trigonal Zn$_{2}$SnGeW$_{2}$O$_{12}$ in #147 by evGW0@r2SCAN => theoretical band gap E$_{g}$ 4.1 eV